B2GP-PLYP-D3(BJ)//ωB97X-D3(BJ) gives the gas-phase dissociation Ta(NtBu)Br → TaBr + NtBu (remark: not checked against measurements; includes a large, rough spin-orbit shift; a ground state's spin is unsure; spin-contaminated) a bond dissociation energy at 0 K of 6.37 eV. B2GP-PLYP-D3(BJ)//ωB97X-D3(BJ) predicts that cleavage of the AsClBr–Cl bond in gas-phase AsCl2Br (remark: not checked against measurements) has a bond dissociation energy at 0 K of 3.08 eV. CCSD(T)//ωB97X-D3(BJ) predicts that cleavage of the TaHF–H bond in gas-phase TaH2F (remark: not checked against measurements; a ground state's spin is unsure) has a bond dissociation energy at 0 K of 3.30 eV. r2SCAN-D4//ωB97X-D3(BJ) gives the unimolecular gas-phase decomposition of B(NH2)2 to B(NH2) + NH2 (remark: not checked against measurements) a bond dissociation energy at 0 K of 4.16 eV.